Calculated properties

optB88-vdW//rev-vdW-DF2 predicts that an adlayer of CH on Ir(211) (1.09 nm² cell) has a mean formation energy per adsorbate at 0.9 per nm², against CH4(g) and H2(g) of 0.51 eV, a mean formation energy per adsorbate at 3.7 per nm², against CH4(g) and H2(g) of 0.60 eV, a mean formation energy per adsorbate at 5.5 per nm², against CH4(g) and H2(g) of 0.62 eV, a mean formation energy per adsorbate at 7.3 per nm², against CH4(g) and H2(g) of 0.71 eV, a mean formation energy per adsorbate at 9.1 per nm², against CH4(g) and H2(g) of 0.83 eV and a mean formation energy per adsorbate at 11.0 per nm², against CH4(g) and H2(g) of 0.93 eV.
optB88-vdW//rev-vdW-DF2 gives adsorbed layer of F atoms on W(110) (1.14 nm² surface supercell) an adlayer formation energy per adsorbate at 0.9/nm², with gas-phase F2 as the reference state of -3.95 eV, an adlayer formation energy per adsorbate at 2.6/nm², with gas-phase F2 as the reference state of -4.00 eV, an adlayer formation energy per adsorbate at 5.3/nm², with gas-phase F2 as the reference state of -4.03 eV, an adlayer formation energy per adsorbate at 7.9/nm², with gas-phase F2 as the reference state of -4.02 eV, an adlayer formation energy per adsorbate at 10.5/nm², with gas-phase F2 as the reference state of -3.98 eV and an adlayer formation energy per adsorbate at 14.1/nm², with gas-phase F2 as the reference state of -3.91 eV.